DFT results

According to ωB97M-V/C-PCM//B3LYP-D4, the reaction of H2O with SiCl(OH)3 in water to give HCl and Si(OH)4 (undissociated species, c = 1 mol/L, pure H2O as implicit solvent only) (remark: checked against only a few measurements) has a free-energy change ΔG from reactants to products at 25 °C of -15.2 kJ/mol.
According to HSE06, O_i near the interfaces of the HfO2/SiO2/Si(001) stack (in amorphous SiO2, 1.1 Å from interface 1 (SiO2 on the top Si(001) surface), bonded to 2 Si for q = 0 and 2 Si for q = -2) (remark: one site in one model; the defect moves or rebonds away from this site) has a net spin magnetic moment in charge state 0 of 0.00 μB, a shortest interatomic distance from the O atom to a bonded neighbour, Si, charge state 0 of 1.619 Å and a Q(O) from IAO analysis, charge state 0 of -0.92 e.
At the r2SCAN molecular dynamics level, a struck N lattice atom in Si3N4 (182-atom β-Si3N4 cell at 0 K, struck atom outside the threefold axes with 3 bonds to Si, driven towards one partner approx. 3° off their bond line, 3° from the direction of a bonded neighbour, polar angle 90° from c, Si atom at forward distance 1.7 Å and lateral offset 0.1 Å) shows a peak kinetic energy of any non-PKA atom (35.7 eV recoil) of 23.0 eV, a peak kinetic energy of any non-PKA atom (42.8 eV recoil) of 28.3 eV, a peak kinetic energy of any non-PKA atom (46.9 eV recoil) of 31.6 eV and a peak kinetic energy of any non-PKA atom (51.4 eV recoil) of 35.1 eV.
According to rev-vdW-DF2//r2SCAN+rVV10, the etch step SF6(g) → 3 F (each on 1 Ir) + SF3 (near the surface, with no covalent bond to it), where the SF3 is held as a cation (SF6 breaking its S-F bond) on clean Ir(111) surface (in-plane supercell area: 1.02 nm2) (remark: not checked against measurements; a structure isn't fully relaxed) has an intrinsic activation energy (relative to the adsorbed reactant) of 0.55 eV, a transition-state energy vs. reactants at infinite separation of 0.37 eV, an energy barrier for the back reaction of 1.88 eV and an effective activation energy Ea,eff (largest uphill climb from any state to a later one) of 0.55 eV.
At the LAK on r2SCAN geometries level, an In atom (with a share of the trapped electrons; neighbours O at 2.19, 2.20, 2.27, 2.40 and 2.57 Å; nearest metal In at 2.99 Å; 1.76 Å from the defect) at an O vacancy (charge 0; the missing O was bonded to 4 In; nearest metals In at 1.8 Å, In at 2.0 Å, In at 2.8 Å, In at 2.8 Å and In at 3.7 Å) in amorphous In-Zn oxide (In:Zn = 5:1) (remark: such values missed their lab check, which had only other elements; a learned potential made the glass; the structure isn't a minimum in HSE06; it may ionize in a larger cell; includes a lasting rearrangement of the glass) shows a ¹¹⁵In NQCC (C_Q) of 198 MHz and a quadrupolar asymmetry of 0.51.
At the ωB97M-V//ωB97X-D3(BJ) level, the gas-phase bond fission of MgBr2 yielding MgBr + Br (remark: not checked against measurements) shows a D_0 of 4.09 eV.
At the HSE06 on r2SCAN geometries level, a Ga atom (bonded to 4 O; 3.97 Å from the defect) at interstitial H (charge -1; as a hydroxyl; nearest metals Ga at 2.6 Å, Ga at 2.6 Å, Ga at 2.8 Å, Ga at 2.9 Å and Ga at 3.1 Å) in non-crystalline Ga2O3 (remark: such values missed their lab check; a learned potential made the glass; metals trap two of the electrons, and in HSE06 such forms are almost never as stable as charge +1; includes a lasting rearrangement of the glass) shows a gallium-71 quadrupolar coupling C_Q of 27.5 MHz.
According to LAK + Boltzmann transport with a constant mean free path, Zr5AgPb3 (space group P63/mcm) (r2SCAN structure) (remark: the same calculation in r2SCAN missed its lab check; the mean Hall coefficient's sign depends on the scattering that is assumed; so anisotropic that a polycrystal's value can lie far from the mean) has an initial slope dρ_H/dB of the ordinary Hall resistivity for B ∥ a at 295 K (negative if electron-like) of -1.55 ×10⁻¹⁰ m³/C, a low-field ordinary Hall coefficient RH at 295 K for B ∥ c of -0.846 ×10⁻¹⁰ m³/C and an ordinary Hall coefficient R0 in the weak-field limit at 295 K, averaged over directions (negative for electron-like carriers) of -1.32 ×10⁻¹⁰ m³/C.
At the HSE06 level, wurtzite AlN co-doped with Mg (6.25% of cation sites) and W (2.08% of cation sites) (cell and ions relaxed to zero stress, single Al44Mg3WN48 SQS cell) shows an ε⊥^S (static, E ⊥ c) of 8.07 and a static dielectric constant along c at fixed strain of 9.89.
At the ωB97X-D3(BJ) level, gaseous Ge(OEt)3⁻ (singlet, anion of: triethoxogermanium) shows a zero-point energy of 5.714 eV.
At the r2SCAN+rVV10//rev-vdW-DF2 level, the reaction H2* → 2 H* on Si-terminated tetragonal MoSi2(112) precovered with 12.1 Si per nm² (periodic surface cell of 1.24 square nanometres) (remark: not checked against measurements; the surface itself rearranges; the layer rearranges into a lower form than its reference) shows a ΔEr (each adsorbed species calculated separately) of -1.58 eV.
According to HSE06, a nitrogen-on-oxygen substitution adjacent to an aluminum-on-titanium substitution in anatase TiO2 (space group I4_1/amd, no. 141) (charge-state-specific ground-state geometry) (remark: the supercell may bias an open shell's anisotropy; not checked against measurements) has a strain derivative of the defect formation energy, dE_f/dε, for biaxial tension in the (001) plane, q = +1, EF at the VBM of 5 meV/%, a strain derivative of the defect formation energy for uniaxial stress along [100] (tensile strain positive), charge state +1, EF at the VBM, minimum over defect orientations of -68 meV/% and a max. dE_f/dε over orientations (uniaxial stress ∥ [100], tensile ε > 0, q = +1, EF = E_VBM) of 72 meV/%.
According to LAK + Boltzmann transport with a constant mean free path, Lu6Ni2Sn (space group Immm, no. 71) (crystal structure from r²SCAN, cell edges a, b, c in order of increasing length) (remark: the same calculation in r2SCAN missed its lab check) has an effective carrier density derived from the magnitude of the averaged Hall coefficient at 295 K of 1.52 ×10²² cm⁻³ and a μH(295 K) per nm of mean free path of 0.853 cm2/V·s.
According to r2SCAN, an O atom (bonded to 1 In and 2 Ga; 2.92 Å from the defect) at interstitial H (charge -1; as H on metal; nearest metals Zn at 1.7 Å, In at 2.1 Å, Zn at 2.9 Å, In at 2.9 Å and Ga at 3.3 Å) in amorphous InGaZnO4 of low density (4.75 g/cm³) (remark: not checked against measurements; a learned potential made the glass; usually not the lowest form at this charge; without the cell's charged background, about 0.2 eV higher per unit of positive charge; with the core hole its sign may differ) has an initial-state O 1s binding energy relative to the average for oxygen in the defect-free film of -0.03 eV and a ΔEB(O 1s, initial state) with respect to the same site in the defect-free cell of -0.09 eV.
At the r2SCAN+rVV10 level, tricarbonyl(trimethylenemethane)ruthenium adsorbed on amorphous Si2N2O slab bearing NH2 (1.7 nm⁻²), OH (3.4 nm⁻²) and NH (3.4 nm⁻²) (1.18 nm² periodic slab model) (remark: one patch of a glass that a learned potential made; the slab has a lower form) shows a shortest adsorbate–surface H–N distance (H of the adsorbate, N of the surface) of 2.39 Å and a net Bader charge of the adsorbed molecule of 0.00 e.
According to r2SCAN with semicore states, an O atom (bonded to 3 In and 1 Zn at 2.07 to 2.18 Å) in amorphous phase of In-Ga-Zn-O with 2:1:2 cation stoichiometry (sample 4, generated by quenching, no defect introduced) (remark: such values missed their lab check; a learned potential made the glass) has a nuclear quadrupole coupling constant C_Q of ¹⁷O of 1.64 MHz.